DFT results

We ran the study of doping limits (r2SCAN+rVV10, against HSE06's band edges) on rhombohedral ordered SnTe₀.₂₅Se₁.₇₅ (R3m) and found that its n-type doping limit below the conduction-band bottom is -1.11 eV.
When monoclinic O₄TeZn (P2/c) is calculated with the study of doping limits (r2SCAN, against HSE06's band edges), the n-type doping limit below the conduction-band bottom is -0.77 eV and the p-type doping limit above the valence-band top is 1.52 eV.
We ran the study of doping limits (r2SCAN, against HSE06's band edges) on Sc4SeS5 (C2/m) and found that its n-type doping limit below the conduction-band bottom is -1.09 eV, its p-type doping limit above the valence-band top is 0.97 eV and its lower doping limit is -1.09 eV.
We ran the study of doping limits (r2SCAN, against HSE06's band edges) on CuGa2AsSe2 (I-4m2) and found that its n-type doping limit below the conduction-band bottom is 0.02 eV and its p-type doping limit above the valence-band top is -0.13 eV.
When hexagonal ordered WTe₀.₅Se₁.₅ (P6₃/mmc) is calculated with the study of doping limits (r2SCAN+rVV10, against HSE06's band edges), the n-type doping limit below the conduction-band bottom is -0.33 eV.
When trigonal Se₃ZnZr (P-3m1) is calculated with the study of doping limits (r2SCAN+rVV10, against HSE06's band edges), the n-type doping limit below the conduction-band bottom is -0.44 eV.
When trigonal BaN₈SrV₄ (P-31m) is calculated with the study of doping limits (r2SCAN, against HSE06's band edges), the n-type doping limit below the conduction-band bottom is -0.55 eV, the p-type doping limit above the valence-band top is 0.79 eV and the lower doping limit is -0.55 eV.
When monoclinic K₂Li₂O₄Ti (P2₁/c) is calculated with the study of doping limits (r2SCAN, against HSE06's band edges), the n-type doping limit below the conduction-band bottom is 1.06 eV.
When MgZnSi2As4 (I-4) is calculated with the study of doping limits (r2SCAN, against HSE06's band edges), the n-type doping limit below the conduction-band bottom is 0.34 eV and the p-type doping limit above the valence-band top is 0.18 eV.
We ran the study of doping limits (r2SCAN, against HSE06's band edges) on Cu2ZnSiTe3S (Cm) and found that its n-type doping limit below the conduction-band bottom is 0.78 eV and its p-type doping limit above the valence-band top is -0.16 eV.
We ran the study of doping limits (r2SCAN, against HSE06's band edges) on hexagonal MgRbSb (P6₃/mmc) and found that its n-type doping limit below the conduction-band bottom is -0.60 eV.
We ran the study of doping limits (r2SCAN+rVV10, against HSE06's band edges) on KInTe2 (I4/mcm) and found that its n-type doping limit below the conduction-band bottom is -0.38 eV.
When triclinic AlAs₆Ga₃In₂ (P1) is calculated with the study of doping limits (r2SCAN+rVV10, against HSE06's band edges), the n-type doping limit below the conduction-band bottom is -0.50 eV and the p-type doping limit above the valence-band top is -0.55 eV.
When trigonal Ga₄In₂O₉ (P-3c1) is calculated with the study of doping limits (r2SCAN, against HSE06's band edges), the n-type doping limit below the conduction-band bottom is -0.87 eV and the p-type doping limit above the valence-band top is 1.29 eV.
We ran the study of doping limits (r2SCAN, against HSE06's band edges) on LN-type zinc metatitanate and found that its n-type doping limit below the conduction-band bottom is 0.91 eV and its p-type doping limit above the valence-band top is 2.04 eV.
We ran the study of doping limits (r2SCAN+rVV10, against HSE06's band edges) on monoclinic Al₂Se₂Te (Cc) and found that its n-type doping limit below the conduction-band bottom is 0.25 eV.
We ran the study of doping limits (r2SCAN, against HSE06's band edges) on Mg3ZnTe4 (I-42m) and found that its n-type doping limit below the conduction-band bottom is 0.33 eV.
When SnGe7 (P-43m) is calculated with the study of doping limits (r2SCAN+rVV10, against HSE06's band edges), the n-type doping limit below the conduction-band bottom is -0.75 eV.
When tetragonal ordered BeSe₀.₃₇₅S₀.₆₂₅ (P-4) is calculated with the study of doping limits (r2SCAN, against HSE06's band edges), the n-type doping limit below the conduction-band bottom is 0.14 eV.
When orthorhombic OsRuSi₄ (Cmce) is calculated with the study of doping limits (r2SCAN, against HSE06's band edges), the n-type doping limit below the conduction-band bottom is 0.11 eV and the p-type doping limit above the valence-band top is -0.58 eV.
When Ge4Se3S (Pm) is calculated with the study of doping limits (r2SCAN+rVV10, against HSE06's band edges), the n-type doping limit below the conduction-band bottom is 0.58 eV.
When rhombohedral AlB₂InO₆ (R-3) is calculated with the study of doping limits (r2SCAN, against HSE06's band edges), the n-type doping limit below the conduction-band bottom is 0.38 eV and the p-type doping limit above the valence-band top is 0.93 eV.
We ran the study of doping limits (r2SCAN+rVV10, against HSE06's band edges) on orthorhombic LiNaNb₂Te₄ (Pnnm) and found that its n-type doping limit below the conduction-band bottom is 1.12 eV and its p-type doping limit above the valence-band top is -0.89 eV.
We ran the study of doping limits (r2SCAN+rVV10, against HSE06's band edges) on orthorhombic ordered In₀.₇₅Ga₀.₂₅N (Pmn2₁) and found that its n-type doping limit below the conduction-band bottom is -2.40 eV and its p-type doping limit above the valence-band top is 0.09 eV.